First-principles data

Within rev-vdW-DF2, *(CH3)2NNH2 → *CH3N(CH2)NH2 + *H over Cu(111) (remark: this method missed its lab check) is found to have an activation barrier relative to the adsorbed reactant of 1.16 eV and an ETS relative to the gas-phase reactant of 0.26 eV. Within r²SCAN+rVV10//rev-vdW-DF2, the reaction Al(CH3CH(CH2)CH3)3I* → Al(CH3CH(CH2)CH3)2I* + CH3CH(CH2)CH3* on Al-terminated γ-TiAl(110) (remark: the same calculation in rev-vdW-DF2 missed its lab check; the slab's lower magnetic state isn't used) is found to have an activation barrier relative to the adsorbed reactant of 0.53 eV. the loss of one H atom from adsorbed HCOOH to the Mo(110) surface, leaving HCOO* and H*, at a fluorine precoverage of 7.1 atoms per nm² (surface cell area 1.12 nm²) was studied in r²SCAN+rVV10//rev-vdW-DF2 (remark: the same calculation in rev-vdW-DF2 missed its lab check on clean surfaces' barriers; the layer rearranges into a higher form than its reference, and a lower one may exist; further bonds break past the saddle), where its activation barrier relative to the adsorbed reactant equals 0.67 eV, its reverse activation energy relative to the separately adsorbed products equals 1.58 eV and its ΔETS relative to the clean surface (gas-phase reference for both) equals 0.10 eV. Within RPBE//rev-vdW-DF2, the reaction SiClI2* → SiI2* + Cl* on Si-terminated TaSi2(10-12) is found to have an activation barrier relative to the adsorbed reactant of 0.36 eV. Within optB88-vdW//rev-vdW-DF2, H–N bond cleavage in adsorbed NH, leaving H* and N*, on Al3Ta(110) with Al termination (remark: the same calculation in rev-vdW-DF2 missed its lab check) is found to have an activation barrier relative to the adsorbed reactant of 1.71 eV. the reaction MoO(OH)Br2* → MoOBr2* + OH* on Si-terminated tetragonal MoSi2(112) was studied in rev-vdW-DF2 (remark: this method missed its lab check; the surface itself rearranges), where its activation barrier relative to the adsorbed reactant equals 0.14 eV. Within rev-vdW-DF2, the reaction Al(hfac)(CH3)* → Al(hfac)* + CH3* on Rh(211) (hfac: hexafluoroacetylacetonate) (remark: this method missed its lab check) is found to have an activation barrier relative to the adsorbed reactant of 0.04 eV. Within r²SCAN+rVV10//rev-vdW-DF2, the elementary step *SiI3OC(CH3)(CHC(CH3)(O)) → *acac + *SiI3 over IrSi(011) (Si-terminated, cell with b < a < c) (acac: acetylacetonate) (remark: the same calculation in rev-vdW-DF2 missed its lab check; a lower, chelated state may have been missed; only an estimate, as no saddle converged; further bonds break past the saddle) is found to have an activation barrier relative to the adsorbed reactant of 1.00 eV. Within optB88-vdW//rev-vdW-DF2, the reaction SiFI* → SiI* + F* on Si-terminated CoSi2(111) (remark: the same calculation in rev-vdW-DF2 missed its lab check) is found to have an activation barrier relative to the adsorbed reactant of 0.85 eV. Within rev-vdW-DF2, the reaction Ni(CH2CHCH2)(Cp)* → Ni(CH2CHCH)(Cp)* + H* on Ni/Si-terminated NiSi(111) precovered with 2.6 Si per nm² (1.16 nm² cell) (remark: this method missed its lab check on clean surfaces' barriers) is found to have an activation barrier relative to the adsorbed reactant of 1.01 eV and an ETS relative to the gas-phase reactant of -0.69 eV. Within r²SCAN+rVV10//rev-vdW-DF2, the reaction CHCC* → CH* + C2* on Si-terminated NbSi2(10-12) (remark: the same calculation in rev-vdW-DF2 missed its lab check; the surface itself rearranges) is found to have an activation barrier relative to the adsorbed reactant of 1.42 eV. Within RPBE//rev-vdW-DF2, the reaction SiH* → H* + Si* on Ru(0001) is found to have an activation barrier relative to the adsorbed reactant of 0.19 eV.